Simulation summary

At the r2SCAN+U level, CoF₄Fr [P1̄] shows a magnetic moment of 0.00 μB per atom.